Simulation summary

We ran MS0 on Nb$_{2}$TiVS$_{8}$ in #65 (remark: doubtful: it includes the strain energy of another functional's geometry) and found that its E$_{form}$ is -0.95 eV per atom. When EuMgAl$_{3}$ in #22 is calculated with SCAN+rVV10, the mean atomic volume is 21.9 Å³ per atom.